Computed values

[r²SCAN] ordered In0.625Ga0.375Te0.5Se0.5 (Pm), S_Te defect (site 4 of 4), on 1 of 8 sublattice sites (remark: doubtful): calculated widest band gap in the vicinity of the Fermi level = 0.666 eV
[HSE] ScInGaN3 (C2): calculated widest band gap in the vicinity of the Fermi level = 3.078 eV, calculated occupied-unoccupied gap = 3.078 eV
[GGA-PBEsol] Hg4SSe3 (Pmn21), As substituting for Se (site 1 of 2), 1 in 12 (remark: doubtful): total spin moment m_s of the cell = 0.487 Bohr magnetons, maximum local spin moment = 0.070 Bohr magnetons
[r²SCAN] ordered Mg0.5Zn0.5Zr2 (P4/mmm) (remark: doubtful: it relaxed to a cell whose proportions differ from the given one's by over 8%): calculated electronic band gap = 0.00 eV
[PET-OMAD-S (machine-learned potential)] Ta4Mo (I4/m): volume per atom = 17.2 Å³ per atom
[SevenNet-l3i5+D3(BJ) (machine-learned potential)] Sc2HfO5 (Cmcm): volume per atom = 13.5 Å³ per atom
[r²SCAN] CoPt5 (Cmmm): formation energy = -0.11 eV per atom
[r²SCAN] ordered Hf0.5Zr0.5SnS4, thin film exposing the (100) face, thickness ≈ 12 Å, Te substituted for the outermost S (remark: doubtful: the gap is so narrow that the bands may be crossed or inverted): calculated electronic band gap = 0.12 eV
[optPBE-vdW] Ba8Ir4CuAu3 (R3m): density of states within about 0.4 eV of the Fermi energy = 0.725 states/eV per atom
[PET-MAD-S 1.6 (machine-learned potential)] Hf3TiNbN5 (R3m), neutral Hf-on-Nb antisite, 40-atom cell, from the pure elements: formation enthalpy = -1.63 eV
[HSE] Nb3PdS6 (R-3), (11-20) surface plane, 8.7 Å thin film: density of states within about 0.2 eV of the Fermi energy = 0.282 states/eV per atom
[HISS] InSb3S2Te4 (P1), sheet, 2 layers: valence band maximum below the vacuum level = 5.82 eV
[MS1] Cs2MgBr4 (I4/mmm): volume per atom = 38.2 Å³ per atom
[HSE] H-phase Ti2AlC: density of states within about 0.4 eV of the Fermi energy = 0.267 states/eV per atom
[r²SCAN] scheelite-type SrMoO4 (I41/a), Ti substituting for Mo, 1 in 4 (remark: doubtful): substitution energy = 2.32 eV
[LDA+SOC] Pb3Sn3SeTe5 (P2/m): calculated occupied-unoccupied gap = 0.044 eV